Sc3Ag3TeSe5 (space group P31m) was studied in DFT (r2SCAN), where its density ρ equals 6.002 g/cm3, its average nearest-neighbour interatomic distance equals 2.741 Å, its lattice constant a equals 6.841 Å, its unit-cell edge length c equals 6.695 Å, its average distance d_avg from Te to the 6 nearest atoms equals 2.940 Å and its average distance d_avg from Se to the 6 nearest atoms equals 2.813 Å.

Within r2SCAN+D3(BJ), Sn4S4TeSe3 (space group Pm, No. 6) is found to have a density ρ of 5.232 g/cm3, an average nearest-neighbour interatomic distance of 2.640 Å, a lattice constant a of 6.520 Å, a b lattice parameter of 3.783 Å, a unit-cell edge length c of 12.45 Å and a lattice angle β of the conventional cell of 90.58 deg.

Within DFT (r2SCAN), Zr2HfNaO6 (space group Cm, No. 8) is found to have a density ρ of 6.240 g/cm3, an average nearest-neighbour interatomic distance of 2.087 Å, a lattice constant a of 14.44 Å, a b lattice parameter of 3.180 Å, a unit-cell edge length c of 5.572 Å and a lattice angle β of the conventional cell of 93.05 deg.

Within DFT-PBEsol, Hf4Si4TeS3 (space group I4mm) is found to have a density ρ of 8.150 g/cm3, an average nearest-neighbour interatomic distance of 2.600 Å, a lattice constant a of 4.939 Å, a unit-cell edge length c of 17.54 Å, an average distance d_avg from S to the 5 nearest atoms of 2.787 Å and an average distance d_avg from Te to the 5 nearest atoms of 2.889 Å.

Within DFT (r2SCAN), V8N (space group P42/mnm) is found to have a density ρ of 6.284 g/cm3, an average nearest-neighbour interatomic distance of 2.196 Å, a lattice constant a of 8.675 Å, a unit-cell edge length c of 2.960 Å and an average distance d_avg from N to the 6 nearest atoms of 1.991 Å.

SnP2 (space group Pa-3, No. 205) was studied in DFT (r2SCAN), where its density ρ equals 4.754 g/cm3, its average nearest-neighbour interatomic distance equals 2.318 Å, its lattice constant a equals 6.320 Å and its avg. NN distance (P) equals 2.133 Å.

Within DFT (r2SCAN), Cu2Pd5NiMg8 (space group P2/m, No. 10) is found to have a density ρ of 6.154 g/cm3, an average nearest-neighbour interatomic distance of 2.694 Å, a lattice constant a of 7.675 Å, a b lattice parameter of 4.431 Å, a unit-cell edge length c of 7.676 Å and a lattice angle β of the conventional cell of 109.4 deg.

Within DFT (r2SCAN), AlSr3O (space group Pm-3m, No. 221) is found to have a density ρ of 3.678 g/cm3, an average nearest-neighbour interatomic distance of 2.799 Å, a lattice constant a of 5.169 Å and an average distance d_avg from Sr to the 2 nearest atoms of 2.584 Å.

Within DFT-PBEsol, Mn3Fe4Co (space group Pmm2) (remark: doubtful) is found to have a density ρ of 9.249 g/cm3, an average nearest-neighbour interatomic distance of 2.391 Å, a lattice constant a of 2.432 Å, a b lattice parameter of 3.880 Å, a unit-cell edge length c of 8.508 Å and an average distance d_avg from Fe to the 12 nearest atoms of 2.420 Å.

Within hybrid DFT (HSE06), Sr4TeSeH4 (space group P2/m, No. 10) is found to have a density ρ of 4.328 g/cm3, an average nearest-neighbour interatomic distance of 2.659 Å, an average distance d_avg from Te to the 20 nearest atoms of 3.717 Å and an average distance d_avg from Se to the 20 nearest atoms of 3.716 Å.

Within DFT (r2SCAN), Hf2Cu2In2Se5S (space group Pm, No. 6) is found to have a density ρ of 6.573 g/cm3, an average nearest-neighbour interatomic distance of 2.615 Å, a lattice constant a of 8.737 Å, a b lattice parameter of 3.807 Å, a unit-cell edge length c of 9.250 Å and a lattice angle β of the conventional cell of 110.5 deg.

Within DFT (r2SCAN), PtAl2In2Ga (space group P-4m2) is found to have a density ρ of 7.445 g/cm3, an average nearest-neighbour interatomic distance of 2.640 Å, an average distance d_avg from Al to the 10 nearest atoms of 2.966 Å and an average distance d_avg from In to the 10 nearest atoms of 2.964 Å.